Computed values

We ran r²SCAN on Cs₂Sn(PO₄)₂ [P3̄, no. 147] and found that its distance to the next valence band is 0.00 eV.